Q: What does optB88-vdW on rev-vdW-DF2 geometries give for an ordered monolayer of the sulfonic acid C4H10O3S (R-SO3H → RSO3* + ½ H2, R = butyl) on pristine NiAl(110) (molecular coverage 3.46 nm⁻², 2 per periodic cell) (remark: this kind of calculation missed its lab check; such changes were mostly too negative; noisy by about 0.05 eV)?
A: The ΔΦ is -0.71 eV.

Task: estimate the BEEF-vdW on rev-vdW-DF2 geometries result for an ordered monolayer of the phosphonic acid C6H2F5O3P (R-PO(OH)2 → RPO3H* + ½ H2, R = pentafluorophenyl) on clean Al(111) (molecular coverage 2.9 nm⁻², 1 per periodic cell) (remark: this kind of calculation missed its lab check; such changes were mostly too negative; a thicker slab binds a little more weakly).
Answer: ΔΦ -0.26 eV

Q: What does optB88-vdW on rev-vdW-DF2 geometries give for an ordered monolayer of the phosphonic acid C18H39O3P (R-PO(OH)2 → RPO3* + H2, R = octadecyl) on bare Ta(110) (5.21 molecules per nm², 2 per cell) (remark: this kind of calculation missed its lab check; such changes were mostly too negative; noisy by about 0.05 eV)?
A: The ΔΦ is -2.87 eV.

Q: What does BEEF-vdW on rev-vdW-DF2 geometries give for an ordered monolayer of the thiol C6H6S (R-SH → RS* + H*, R = phenyl, H* on a surface anion) on clean (1-102) facet of α-phase Al2O3 (molecular coverage 2.74 nm⁻², 2 per periodic cell) (remark: this kind of calculation missed its lab check; such changes were mostly too negative)?
A: The ΔΦ (vacuum level shift, no band bending) is 0.08 eV.

Task: estimate the rev-vdW-DF2 result for an ordered monolayer of the thiol C4H10S (R-SH → RS* + H*, R = butyl, H* on a surface anion) on pristine AlN(10-10) (molecular coverage 3.24 nm⁻², 1 per periodic cell) (remark: this kind of calculation missed its lab check; such changes were mostly too negative).
Answer: ΔΦ (vacuum level shift, no band bending) -0.93 eV

Task: estimate the BEEF-vdW on rev-vdW-DF2 geometries result for an ordered monolayer of the thiol C6H6S (R-SH → RS* + H*, R = phenyl, H* on a surface anion) on uncovered β-Ga2O3 (010) surface (molecular coverage 2.91 nm⁻², 2 per periodic cell) (remark: this kind of calculation missed its lab check; such changes were mostly too negative).
Answer: ΔΦ (vacuum level shift, no band bending) -1.03 eV

Q: What does rev-vdW-DF2 give for an ordered monolayer of the carboxylic acid C12H25NO2 (R-COOH → RCOO* + ½ H2, R = 11-aminoundecyl) on clean W(110) (molecular coverage 4.72 nm⁻², 1 per periodic cell) (remark: this kind of calculation missed its lab check; such changes were mostly too negative; a carboxylate has bent over, and binds through its carbon too)?
A: The ΔΦ is -1.96 eV.

Q: What does BEEF-vdW on rev-vdW-DF2 geometries give for an ordered monolayer of the carboxylic acid C12H25NO2 (R-COOH → RCOO* + H*, R = 11-aminoundecyl, H* on a surface anion) on bare rutile SnO2(110) (2.33 molecules per nm², 1 per cell) (remark: this kind of calculation missed its lab check; sensitive to the slab's thickness; such changes were mostly too negative)?
A: The ΔΦ (vacuum level shift, no band bending) is -2.40 eV.

Task: estimate the rev-vdW-DF2 result for an ordered monolayer of the silanetriol C6H3F5O3Si (O-H* + R-Si(OH)3 → O-Si(OH)2R* + H2O, R = pentafluorophenyl) on (0001) face of 4H-SiC fully covered with OH, one on each surface Si atom (molecular coverage 3.05 nm⁻², 1 per periodic cell) (remark: this kind of calculation missed its lab check; on the hexagonally stacked one of this polytype's two terraces; such changes were mostly too negative; the silanes aren't cross-linked; the uncoated slab has two close forms, which differ in work function).
Answer: ΔΦ (vacuum level shift, no band bending) 0.82 eV

Task: estimate the r2SCAN+rVV10 on rev-vdW-DF2 geometries result for an ordered monolayer of the phosphonic acid C6H2F5O3P (R-PO(OH)2 → RPO3H* + ½ H2, R = pentafluorophenyl) on clean Ag(111) (molecular coverage 3.97 nm⁻², 2 per periodic cell) (remark: this kind of calculation missed its lab check; such changes were mostly too negative).
Answer: ΔΦ 0.87 eV

Q: What does r2SCAN+rVV10 on rev-vdW-DF2 geometries give for an ordered monolayer of the carboxylic acid C11H5F17O2 (R-COOH → RCOO* + ½ H2, R = 1H,1H,2H,2H-perfluorodecyl) on bare Co(0001) (2.72 molecules per nm², 1 per cell) (remark: this kind of calculation missed its lab check; such changes were mostly too negative)?
A: The ΔΦ is 0.18 eV.

Task: estimate the optB88-vdW on rev-vdW-DF2 geometries result for an ordered monolayer of the alkyne C14H26 (Si-H* + R-C≡CH → Si-CH=CHR*, R = dodecyl) on hydrogen-terminated silicon (110) surface with a single hydrogen atom on every outermost silicon atom (molecular coverage 3.19 nm⁻², 2 per periodic cell) (remark: this kind of calculation missed its lab check; such changes were mostly too negative).
Answer: ΔΦ (vacuum level shift, no band bending) -0.75 eV

Q: What does r2SCAN+rVV10 on rev-vdW-DF2 geometries give for an ordered monolayer of the phosphonic acid C12H27O3P (R-PO(OH)2 → RPO3H* + ½ H2, R = dodecyl) on bare RuAl(110) (3.19 molecules per nm², 2 per cell) (remark: this kind of calculation missed its lab check; r2SCAN+rVV10's magnetism here may be an artefact; such changes were mostly too negative)?
A: The ΔΦ is -1.41 eV.

Q: What does BEEF-vdW on rev-vdW-DF2 geometries give for an ordered monolayer of the thiol C11H25NS (R-SH → RS* + ½ H2, R = 11-aminoundecyl) on bare Rh(111) (5.36 molecules per nm², 1 per cell) (remark: this kind of calculation missed its lab check; such changes were mostly too negative)?
A: The ΔΦ is -2.01 eV.

Task: estimate the rev-vdW-DF2 result for an ordered monolayer of the carboxylic acid C7H5F9O2 (R-COOH → RCOO* + H*, R = 1H,1H,2H,2H-perfluorohexyl, H* on a surface anion) on clean wz-ZnO(10-10) surface (molecular coverage 2.98 nm⁻², 1 per periodic cell) (remark: this kind of calculation missed its lab check; such changes were mostly too negative).
Answer: ΔΦ (vacuum level shift, no band bending) 0.44 eV

Task: estimate the BEEF-vdW on rev-vdW-DF2 geometries result for an ordered monolayer of the carboxylic acid C7H6O2 (R-COOH → RCOO* + H*, R = phenyl, H* on a surface anion) on rutile GeO2, clean (110) surface (molecular coverage 2.8 nm⁻², 1 per periodic cell) (remark: this kind of calculation missed its lab check; sensitive to the slab's thickness; such changes were mostly too negative).
Answer: ΔΦ (vacuum level shift, no band bending) -2.99 eV